Calculated properties

Hg₂P₃Cl [C2/c], (001) surface plane, 15.0 Å film
functional: PBE+D3
remark: doubtful: it includes the strain energy of another functional's geometry
specific surface energy: 0.89 J/m^2